Formula & Space group & Case & Theory & Remark & Computed lowest direct bandgap [eV] \\
\hline
ordered Sc$_{0.4}$In$_{0.4}$Ga$_{0.2}$N & #12 & - & HSE12+SOC & - & 3.082 \\
(10$\bar{1}$0)-oriented CsInBr$_{3}$ surface & #148 & 4.7 Å thin film & PBEsol & - & 1.835 \\
CaAl2Si2-type BaMg2As2 & P-3m1 & (11-20) surface, 11.2 Å film & HSE06 & - & 1.764 \\
(11$\bar{2}$0)-oriented ordered In$_{0.2}$Ga$_{0.8}$P surface & #160 & 3.9 Å thin film & r2SCAN & - & 2.297 \\
Pb3SnS3Se & R3m & - & HSE06 & - & 0.522 \\
MgZn$_{2}$Te$_{3}$ & #20 & - & AM05 & - & 1.637 \\
(0 1 0)-oriented PbCd$_{2}$SeTe$_{2}$ surface & #8 & 6.8 Å thin film & LDA & - & 1.362 \\
(1 0 0)-oriented TiSiO$_{4}$ surface & #113 & 6.6 Å thin film & HSE06 & - & 4.018 \\
Cs2Te3 & Cmc21 & - & HSE06@PBE & - & 1.159 \\
(1 1 0)-oriented Rb$_{2}$PdF$_{3}$Br surface & #38 & 7.2 Å thin film & HSE06 & doubtful: the cells may differ in a second way, such as a distortion that only some of them made, so their differences needn't come from the stated change & 3.734 \\
TaMoReSe$_{6}$ & #8 & isolated sheet, layer count 3 & HSE12 & - & 1.623 \\
(1 0 0)-oriented RbBaBr$_{3}$ surface & #59 & 12.2 Å thin film & PBEsol+D3(BJ) & - & 4.298 \\
(1 1 0)-oriented Ba$_{2}$Ta$_{2}$O$_{7}$ surface & #12 & 18.6 Å thin film & MGGAC & - & 4.770 \\
InClBr$_{2}$ & #5 & isolated sheet, layer count 2 & HSE06+D3 & - & 4.398 \\
(0 0 1)-oriented BaTiS$_{4}$ surface & #15 & 13.9 Å thin film & HSE06 & - & 2.421 \\
In5P3Sb2 & C2 & (100) surface, 9.7 Å film & HSE06 & - & 1.600 \\